Q: What does harmonic transition-state theory on optB88-vdW//rev-vdW-DF2 give for dissociation of adsorbed CH3CHC into CH2CHC* and H* on Si-terminated NiSi2(111) (remark: the same calculation in rev-vdW-DF2 missed its lab check on barriers)?
A: The log10(k1/s⁻¹), forward step, T = 200 °C is 3.2, the log10(k1/s⁻¹), forward step, T = 300 °C is 5.0, the log10(k1/s⁻¹), forward step, T = 400 °C is 6.2 and the log10 of the reverse reaction rate per site in s⁻¹ at unit coverages and 300 °C is 4.7.

Q: What does harmonic transition-state theory on RPBE//rev-vdW-DF2 give for the dissociation of adsorbed CH3C(CH2)OH into adsorbed CH3C(CH)OH and H on Ir(111)?
A: The log10(k1/s⁻¹), forward step, T = 200 °C is 8.3, the log10(k1/s⁻¹), forward step, T = 300 °C is 9.2, the log10(k1/s⁻¹), forward step, T = 400 °C is 9.9, the log10 of the reverse reaction rate per site in s⁻¹ at unit coverages and 300 °C is 7.6 and the log₁₀ of the surface reaction probability per collision from the gas phase at 300 °C is -7.2.

Task: estimate the harmonic transition-state theory on r2SCAN+rVV10//rev-vdW-DF2 result for the step c-[CH(SiCl)CHCHCHCH](ad) → c-[CH(Si)CHCHCHCH](ad) + Cl(ad) on the Si-terminated (011) facet of PtSi (b < a < c) (remark: the same calculation in rev-vdW-DF2 missed its lab check on barriers; only an estimate, as no saddle converged).
Answer: log10(k1/s⁻¹), forward step, T = 200 °C 6.6, log10(k1/s⁻¹), forward step, T = 300 °C 7.7, log10(k1/s⁻¹), forward step, T = 400 °C 8.4 and log10 of the reverse reaction rate per site in s⁻¹ at unit coverages and 300 °C 5.4

Task: estimate the harmonic transition-state theory on optB88-vdW//rev-vdW-DF2 result for the reaction CH2CH* → C2H2* + H* on Al/Rh-terminated RhAl(110) (remark: the same calculation in rev-vdW-DF2 missed its lab check on barriers).
Answer: log10(k1/s⁻¹), forward step, T = 200 °C 6.5, log10(k1/s⁻¹), forward step, T = 300 °C 7.6, log10(k1/s⁻¹), forward step, T = 400 °C 8.4 and log10 of the reverse reaction rate per site in s⁻¹ at unit coverages and 300 °C 3.7

Task: estimate the harmonic transition-state theory on RPBE//rev-vdW-DF2 result for the reaction Ti(CH3CH(CH3)O)4(NH)* → Ti(CH3CH(CH3)OH)(CH3CH(CH3)O)3N* on N/Ti-terminated TiN(100).
Answer: log10(k1/s⁻¹), forward step, T = 200 °C -0.5, log10(k1/s⁻¹), forward step, T = 300 °C 1.8, log10(k1/s⁻¹), forward step, T = 400 °C 3.4 and log10(k_−1/s⁻¹), reverse step, T = 300 °C 11.6

Task: estimate the harmonic transition-state theory on rev-vdW-DF2 result for the reaction C2H5* → C2H4* + H* on Si-terminated TaSi2(10-12) (remark: this method missed its lab check on barriers).
Answer: log10(k1/s⁻¹), forward step, T = 200 °C 1.8, log10(k1/s⁻¹), forward step, T = 300 °C 3.7, log10(k1/s⁻¹), forward step, T = 400 °C 5.0 and log10 of the reverse reaction rate per site in s⁻¹ at unit coverages and 300 °C 6.2

Task: estimate the harmonic transition-state theory on r2SCAN+rVV10//rev-vdW-DF2 result for the elementary step N2H4* + Cl* → NH2NH* + HCl* on Cu(111) (remark: the same calculation in rev-vdW-DF2 missed its lab check on barriers; a lower minimum lies just before the saddle).
Answer: log10 of the site-normalized forward rate constant in s⁻¹ at unit coverages, 200 °C -0.1, log10 of the site-normalized forward rate constant in s⁻¹ at unit coverages, 300 °C 2.0 and log10 of the site-normalized forward rate constant in s⁻¹ at unit coverages, 400 °C 3.4

Q: What does harmonic transition-state theory on rev-vdW-DF2 give for the reaction Al(CH3CH(CH2)CH3)(CH3)* → Al(CH3CH(CH2)CH3)* + CH3* on Al-terminated γ-TiAl(110) (remark: this method missed its lab check on barriers)?
A: The log10(k1/s⁻¹), forward step, T = 200 °C is 11.7, the log10(k1/s⁻¹), forward step, T = 300 °C is 11.9, the log10(k1/s⁻¹), forward step, T = 400 °C is 12.0 and the log10 of the reverse reaction rate per site in s⁻¹ at unit coverages and 300 °C is 10.5.

Task: estimate the harmonic transition-state theory on optB88-vdW//rev-vdW-DF2 result for the surface reaction Al(C2H5)2F_ads → Al(C2H5)2_ads + F_ads on CoAl(110), Al/Co termination (remark: the same calculation in rev-vdW-DF2 missed its lab check on barriers; further bonds break past the saddle).
Answer: log10(k1/s⁻¹), forward step, T = 200 °C 6.3, log10(k1/s⁻¹), forward step, T = 300 °C 7.5, log10(k1/s⁻¹), forward step, T = 400 °C 8.4, log10 of the reverse reaction rate per site in s⁻¹ at unit coverages and 300 °C 12.4 and log₁₀ of the surface reaction probability per collision from the gas phase at 300 °C 0.0

Task: estimate the harmonic transition-state theory on RPBE//rev-vdW-DF2 result for the reaction Me-amd* + N2H4* → HMe-amd* + NH2NH* on Ru(10-11) (HMe-amd: N,N'-dimethylacetamidine, Me-amd: N,N'-dimethylacetamidinate).
Answer: log10 of the site-normalized forward rate constant in s⁻¹ at unit coverages, 200 °C 4.7, log10 of the site-normalized forward rate constant in s⁻¹ at unit coverages, 300 °C 6.0, log10 of the site-normalized forward rate constant in s⁻¹ at unit coverages, 400 °C 6.9 and log10 of the reverse reaction rate per site in s⁻¹ at unit coverages and 300 °C 3.7

Q: What does harmonic transition-state theory on r2SCAN+rVV10//rev-vdW-DF2 give for the reaction MoH((CH3)3CN)2Cl* → Mo((CH3)3CN)2Cl* + H* on Mo(110) (remark: the same calculation in rev-vdW-DF2 missed its lab check on barriers; a ligand is bound by another atom than usual)?
A: The log10(k1/s⁻¹), forward step, T = 200 °C is 7.8, the log10(k1/s⁻¹), forward step, T = 300 °C is 8.7 and the log10(k1/s⁻¹), forward step, T = 400 °C is 9.4.

Q: What does harmonic transition-state theory on r2SCAN+rVV10//rev-vdW-DF2 give for Al(CH3)(ads) → Al(ads) + CH3(ads) on IrAl(110) with mixed Al/Ir termination (remark: the same calculation in rev-vdW-DF2 missed its lab check on barriers; the barrier may be too low, as DFT didn't follow the whole path)?
A: The log10(k1/s⁻¹), forward step, T = 200 °C is -7.7, the log10(k1/s⁻¹), forward step, T = 300 °C is -4.2, the log10(k1/s⁻¹), forward step, T = 400 °C is -1.7 and the log10 of the reverse reaction rate per site in s⁻¹ at unit coverages and 300 °C is 4.6.

Q: What does harmonic transition-state theory on r2SCAN+rVV10//rev-vdW-DF2 give for bond scission in Ta(CH3)Cl* to give TaCl* and CH3* on the N-terminated ε-TaN(10-11) slab (remark: the same calculation in rev-vdW-DF2 missed its lab check on barriers)?
A: The log10(k1/s⁻¹), forward step, T = 200 °C is 7.3, the log10(k1/s⁻¹), forward step, T = 300 °C is 8.3, the log10(k1/s⁻¹), forward step, T = 400 °C is 9.0 and the log10 of the reverse reaction rate per site in s⁻¹ at unit coverages and 300 °C is 7.8.

Task: estimate the harmonic transition-state theory on rev-vdW-DF2 result for the reaction ring-C6* → chain-C6* on Ru/Si-terminated CsCl-type RuSi(110) (chain-C6: a chain of bare carbon atoms, ring-C6: a ring of bare carbon atoms) (remark: this method missed its lab check on barriers; the surface itself rearranges).
Answer: log10(k1/s⁻¹), forward step, T = 200 °C -2.5, log10(k1/s⁻¹), forward step, T = 300 °C 0.3 and log10(k1/s⁻¹), forward step, T = 400 °C 2.3

Q: What does harmonic transition-state theory on RPBE//rev-vdW-DF2 give for the decomposition of surface-bound SiH3SiH2SiH2 to surface-bound SiH2SiH2 and SiH3 on silicon-terminated tetragonal WSi2(112)?
A: The log10(k1/s⁻¹), forward step, T = 200 °C is 4.3, the log10(k1/s⁻¹), forward step, T = 300 °C is 5.7, the log10(k1/s⁻¹), forward step, T = 400 °C is 6.8 and the log10 of the reverse reaction rate per site in s⁻¹ at unit coverages and 300 °C is -3.1.

Task: estimate the harmonic transition-state theory on r2SCAN+rVV10//rev-vdW-DF2 result for the reaction cyclo[C(CH3)CH2CH2CH2CH2]* → cyclo[C(CH3)CH2CH2CH2CH]* + H* on Al/Sc-terminated Al3Sc(111) (remark: the same calculation in rev-vdW-DF2 missed its lab check on barriers).
Answer: log10(k1/s⁻¹), forward step, T = 200 °C 8.4, log10(k1/s⁻¹), forward step, T = 300 °C 9.3, log10(k1/s⁻¹), forward step, T = 400 °C 10.0 and log10 of the reverse reaction rate per site in s⁻¹ at unit coverages and 300 °C 6.1

Task: estimate the harmonic transition-state theory on optB88-vdW//rev-vdW-DF2 result for Mo(NH)F4* → Mo(NH)F3* + F* on the Mo/N-terminated β-Mo2N(001) surface (remark: the same calculation in rev-vdW-DF2 missed its lab check on barriers).
Answer: log10(k1/s⁻¹), forward step, T = 200 °C 7.1, log10(k1/s⁻¹), forward step, T = 300 °C 8.2, log10(k1/s⁻¹), forward step, T = 400 °C 9.0 and log10 of the reverse reaction rate per site in s⁻¹ at unit coverages and 300 °C 4.0

Q: What does harmonic transition-state theory on optB88-vdW//rev-vdW-DF2 give for the dissociation of adsorbed WOCl3 into adsorbed WCl3 and O on W(110) (remark: the same calculation in rev-vdW-DF2 missed its lab check on barriers; the saddle has no imaginary mode on a rigid slab; further bonds break past the saddle)?
A: The log10(k1/s⁻¹), forward step, T = 200 °C is 6.1, the log10(k1/s⁻¹), forward step, T = 300 °C is 7.2, the log10(k1/s⁻¹), forward step, T = 400 °C is 8.1 and the log10 of the reverse reaction rate per site in s⁻¹ at unit coverages and 300 °C is 4.1.

Q: What does harmonic transition-state theory on optB88-vdW//rev-vdW-DF2 give for the reaction Co(EtCp)2* → Co(EtCp)* + (EtCp)* on Si-terminated CoSi2(111) (remark: the same calculation in rev-vdW-DF2 missed its lab check on barriers; the saddle is mainly another motion than the bond's breaking)?
A: The log10(k1/s⁻¹), forward step, T = 200 °C is -6.9, the log10(k1/s⁻¹), forward step, T = 300 °C is -3.3, the log10(k1/s⁻¹), forward step, T = 400 °C is -0.7, the log10 of the reverse reaction rate per site in s⁻¹ at unit coverages and 300 °C is -13.2 and the log₁₀ of the surface reaction probability per collision from the gas phase at 300 °C is -6.5.

Q: What does harmonic transition-state theory on rev-vdW-DF2 give for the surface reaction CH3C(CH3)NC_ads → CH3C(CH2)NC_ads + H_ads on NiSi(111), Ni/Si termination (remark: this method missed its lab check on barriers)?
A: The log10(k1/s⁻¹), forward step, T = 200 °C is -1.9, the log10(k1/s⁻¹), forward step, T = 300 °C is 0.5 and the log10(k1/s⁻¹), forward step, T = 400 °C is 2.3.

Task: estimate the harmonic transition-state theory on RPBE//rev-vdW-DF2 result for the reaction HF* → F* + H* on Co(0001).
Answer: log10(k1/s⁻¹), forward step, T = 200 °C 5.2, log10(k1/s⁻¹), forward step, T = 300 °C 6.3, log10(k1/s⁻¹), forward step, T = 400 °C 7.1, log10 of the reverse reaction rate per site in s⁻¹ at unit coverages and 300 °C 3.4 and log₁₀ of the surface reaction probability per collision from the gas phase at 300 °C -6.8

Task: estimate the harmonic transition-state theory on rev-vdW-DF2 result for the bond scission of adsorbed COOH that gives CO* and OH* on the Al-terminated (110) surface of Al3Ta (remark: this method missed its lab check on barriers).
Answer: log10(k1/s⁻¹), forward step, T = 200 °C 6.8, log10(k1/s⁻¹), forward step, T = 300 °C 7.8, log10(k1/s⁻¹), forward step, T = 400 °C 8.6 and log10 of the reverse reaction rate per site in s⁻¹ at unit coverages and 300 °C -0.6

Task: estimate the harmonic transition-state theory on RPBE//rev-vdW-DF2 result for the surface reaction SiF(ads) → F(ads) + Si(ads) on Rh(211).
Answer: log10(k1/s⁻¹), forward step, T = 200 °C -5.5, log10(k1/s⁻¹), forward step, T = 300 °C -2.2, log10(k1/s⁻¹), forward step, T = 400 °C 0.1 and log10 of the reverse reaction rate per site in s⁻¹ at unit coverages and 300 °C 6.8

Q: What does harmonic transition-state theory on RPBE//rev-vdW-DF2 give for the reaction Ti(CH3)Cl2* → TiCl2* + CH3* on Si-terminated C49-TiSi2(021) (axes a < c < b) (remark: the surface itself rearranges)?
A: The log10(k1/s⁻¹), forward step, T = 200 °C is 13.0, the log10(k1/s⁻¹), forward step, T = 300 °C is 13.1 and the log10(k1/s⁻¹), forward step, T = 400 °C is 13.1.

Q: What does harmonic transition-state theory on optB88-vdW//rev-vdW-DF2 give for the reaction TiBr4* + SiI3* → TiBr3* + SiBrI3* on Si-terminated TiSi(210) (axes b < c < a) (remark: the same calculation in rev-vdW-DF2 missed its lab check on barriers; an adsorbate has partly split; close to its periodic image, so may depend on the cell's size; a lower path, on which other bonds change too, may exist; a much lower path may exist; no saddle was found on the path)?
A: The log10 of the site-normalized forward rate constant in s⁻¹ at unit coverages, 200 °C is -4.7, the log10 of the site-normalized forward rate constant in s⁻¹ at unit coverages, 300 °C is -1.5, the log10 of the site-normalized forward rate constant in s⁻¹ at unit coverages, 400 °C is 0.7 and the log10 of the reverse reaction rate per site in s⁻¹ at unit coverages and 300 °C is 1.8.

Task: estimate the harmonic transition-state theory on RPBE//rev-vdW-DF2 result for dissociation of adsorbed C2H6 into 2 adsorbed CH3 on the Si-terminated tetragonal MoSi2(112) surface (remark: the reactant is unbound in this method, so this means little).
Answer: log10(k1/s⁻¹), forward step, T = 200 °C -8.5, log10(k1/s⁻¹), forward step, T = 300 °C -4.8 and log10(k1/s⁻¹), forward step, T = 400 °C -2.2

Task: estimate the harmonic transition-state theory on RPBE//rev-vdW-DF2 result for SiH2Cl_ad → SiHCl_ad + H_ad on RhSi(011) (MnP-type, Si-terminated, axes b < a < c).
Answer: log10(k1/s⁻¹), forward step, T = 200 °C 10.1, log10(k1/s⁻¹), forward step, T = 300 °C 10.7, log10(k1/s⁻¹), forward step, T = 400 °C 11.2 and log10 of the reverse reaction rate per site in s⁻¹ at unit coverages and 300 °C 9.1

Task: estimate the harmonic transition-state theory on r2SCAN+rVV10//rev-vdW-DF2 result for the surface reaction SiCl3N(CH3)2* → SiCl2N(CH3)2* + Cl* on the Ni-terminated δ-Ni2Si(100) surface (axes b < a < c) (remark: the same calculation in rev-vdW-DF2 missed its lab check on barriers).
Answer: log10(k1/s⁻¹), forward step, T = 200 °C 7.6, log10(k1/s⁻¹), forward step, T = 300 °C 8.4, log10(k1/s⁻¹), forward step, T = 400 °C 9.0, log10 of the reverse reaction rate per site in s⁻¹ at unit coverages and 300 °C -1.0 and log₁₀ of the surface reaction probability per collision from the gas phase at 300 °C 0.0

Q: What does harmonic transition-state theory on r2SCAN+rVV10//rev-vdW-DF2 give for Al(CH3)3Br* + TiBr3* → Al(CH3)2Br* + Ti(CH3)Br3* on Al3Ti(110) (Al termination) (remark: the same calculation in rev-vdW-DF2 missed its lab check on barriers; may include the slab's own magnetism; the program warned about an electronic state; close to its periodic image, so may depend on the cell's size; the saddle is only one stage's, and another may be higher; DFT didn't follow the whole path)?
A: The log10 of the site-normalized forward rate constant in s⁻¹ at unit coverages, 200 °C is 9.6, the log10 of the site-normalized forward rate constant in s⁻¹ at unit coverages, 300 °C is 9.9 and the log10 of the site-normalized forward rate constant in s⁻¹ at unit coverages, 400 °C is 10.1.

Task: estimate the harmonic transition-state theory on optB88-vdW//rev-vdW-DF2 result for the reaction ZnCl* + H* → Zn* + HCl* on Ni(111) (remark: the same calculation in rev-vdW-DF2 missed its lab check on barriers; no saddle was found on the path).
Answer: log10 of the site-normalized forward rate constant in s⁻¹ at unit coverages, 200 °C -1.9, log10 of the site-normalized forward rate constant in s⁻¹ at unit coverages, 300 °C 1.2, log10 of the site-normalized forward rate constant in s⁻¹ at unit coverages, 400 °C 3.3 and log10 of the reverse reaction rate per site in s⁻¹ at unit coverages and 300 °C 12.3

Q: What does harmonic transition-state theory on r2SCAN+rVV10//rev-vdW-DF2 give for Si3H8* + F* → SiH3SiH2SiH2* + HF* on Si-terminated Mo3Si(110) (remark: the same calculation in rev-vdW-DF2 missed its lab check on barriers)?
A: The log10 of the site-normalized forward rate constant in s⁻¹ at unit coverages, 200 °C is -4.8, the log10 of the site-normalized forward rate constant in s⁻¹ at unit coverages, 300 °C is -1.6 and the log10 of the site-normalized forward rate constant in s⁻¹ at unit coverages, 400 °C is 0.6.

Task: estimate the harmonic transition-state theory on rev-vdW-DF2 result for the reaction SiCl3N(C(CH3)(NCH(CH3)2))(CH(CH3)2)* → iPr-amd* + SiCl3* on Co/Si-terminated CoSi(100) (iPr-amd: N,N'-diisopropylacetamidinate) (remark: this method missed its lab check on barriers; a lower, chelated state may have been missed; only an estimate, as no saddle converged; further bonds break past the saddle).
Answer: log10(k1/s⁻¹), forward step, T = 200 °C 4.5, log10(k1/s⁻¹), forward step, T = 300 °C 5.7 and log10(k1/s⁻¹), forward step, T = 400 °C 6.5